Formula; Case; Functional; Enthalpy of solution of P substituting for N [eV]; E_sol(P_N) at the solubility limit [eV]; Volume change per P atom substituting for N [Å³]
WC-type NbN; P as a dilute alloying solute; DFT-r2SCAN; 0.80; 2.52; 10.5